Formula	Case	Method	Remark	Fermi level, counted upwards from the conduction band minimum, at which the ion takes two electrons and parts into a neutral O vacancy and a distant ion (charge +1) [eV]
fluorine-on-oxygen substitutional defect in InGaZnO$_4$ (amorphous, low density, 5.53 g/cm³)	site: O, original coordination: 4 In (2.13, 2.16, 2.22, 2.34 Å)	DFT (r2SCAN)	a learned potential made the glass; not checked against measurements; one site in one model	0.48